formula	symmetry	case	theory	remark	(001) out-of-plane strain [%]
RuO2	P42/mnm	+2.4% biaxial strain in the (001) plane	r²SCAN	-	-1.773
O2 Si1	I4/mmm	+1.5% isotropic strain within the (001) plane	r²SCAN	-	-1.342
xenotime-type ScPO₄	-	+2% isotropic strain within the (001) plane	GGA-PBE	-	-1.073
anatase (TiO₂)	-	+2% isotropic strain within the (001) plane	GGA-PBEsol	-	-2.772
Au₃Cu₂Ag₃ intermetallic	P4̄m2	+3% isotropic strain within the (001) plane	GGA-PBE	-	-4.519
Ti4Co5Pt	P4/mmm	+2% biaxial strain in the (001) plane	GGA-PBE	-	-1.643
ZnLa4HgSe8	I-4	-1% biaxial strain in the (001) plane	GGA-PBE	-	1.044
GeSiO4	I-4	+2.25% biaxial strain in the (001) plane	GGA-PBE	-	-1.493
Cd2SeS	P-4m2	+0.75% biaxial strain in the (001) plane	GGA-PBE	-	-1.043
Mn₃Pt intermetallic	P4̄m2	-0.75% isotropic strain within the (001) plane	GGA-PBEsol	-	0.586
hafnium oxide (HfO₂)	P4₂/nmc	+4.5% isotropic strain within the (001) plane	GGA-PBEsol	-	-1.405
NiWNb₂Mo₄ intermetallic	P4/mmm	+1.5% isotropic strain within the (001) plane	GGA-PBE	-	-1.426
InSnTe2	P4/mmm	-0.5% biaxial strain in the (001) plane	r²SCAN	-	0.471
iron zinc telluride (FeZnTe₂)	P4̄m2	+1.2% isotropic strain within the (001) plane	rev-vdW-DF2	-	-1.056
silver indium chromium oxide (AgInCr₂O₈)	I4̄	+1.6% isotropic strain within the (001) plane	GGA-PBE	doubtful	-2.287
Sr2TiNbO6	I4/m	+3% biaxial strain in the (001) plane	GGA-PBEsol	-	-1.637